Calculated properties

orthorhombic Y2NiPdAs2 (#26); PBEsol+DMFT; largest lasting moment of a d shell in the paramagnet: 0.043 μB; largest instantaneous moment of a d shell: 0.963 μB; mass enhancement of the quasiparticles: 1.053
hexagonal Zr3Rh2NiGa3 (#189); PET-OMat-S (machine-learned potential); shear modulus (Hill average): 55.83 GPa; Young's modulus (Hill average): 147.9 GPa; elastic constant C11: 210.7 GPa; elastic constant C12: 87.42 GPa; elastic constant C13: 124.3 GPa; elastic constant C33: 170.4 GPa
rhombohedral Ta6C3N (#146), substitutional B on the C site (B_C) (site 3 of 3), site fraction 1/12; rev-vdW-DF2; density of states within about 0.4 eV of the Fermi level: 0.396 states/eV per atom
tetragonal Sc2RuZn4 (#129), (100) surface, slab thickness = 13.4 Å; r2SCAN+SOC (remark: doubtful: it includes the strain energy of another functional's geometry); surface energy: 1.58 J/m2